Simulation summary

Task: estimate the DFT-r2SCAN result for the (10-11) surface of Zr3Ti2Ga3 in P63/mcm (ending in half a plane of Zr over TiGa, ZrGa, TiGa and 2 Zr).
Answer: tensile surface stress averaged over directions 1.0 N/m

Q: What does DFT-r2SCAN give for the L12 ScGa₃(111) surface in Pm3̄m (top layer ScGa₃, then ScGa₃)?
A: The tensile surface stress averaged over directions is 2.5 N/m.

Task: estimate the DFT-r2SCAN result for the (021) surface of Ca2InN in Cmcm (ending in CaIn over N).
Answer: tensile surface stress averaged over directions 0.6 N/m

Task: estimate the DFT-r2SCAN result for the BaCuSi(100) surface in P2₁3 (top layer Cu, then Ba).
Answer: tensile surface stress averaged over directions 0.5 N/m

Q: What does DFT-r2SCAN give for the (100) surface of TaNbSi2As2 in P4mm (ending in half a plane of TaSiAs over NbSiAs)?
A: The tensile surface stress averaged over directions is 1.5 N/m.

Task: estimate the r2SCAN+rVV10 result for the (100) surface of Pb3P2S8 in P213 (ending in S (out of 3 S) over S, Pb, 2 S (out of 3 S) and P).
Answer: tensile surface stress averaged over directions 0.0 N/m

Q: What does DFT-r2SCAN give for the orthorhombic AgInS₂(010) surface (top layer AgInS₂, then AgInS₂)?
A: The tensile surface stress averaged over directions is 0.3 N/m.

Task: estimate the DFT-r2SCAN result for the Ti₁₀Si₇(101̄1) surface in P3̄1m (top layer Ti, then Si).
Answer: tensile surface stress averaged over directions 2.6 N/m